Formula  Space group  Theory  Optical dielectric constant (real part, 633 nm)  Imaginary dielectric function ε2(633 nm)
tetragonal intermetallic TiTaPdPt  P4mm  r2SCAN meta-GGA  -0.94  24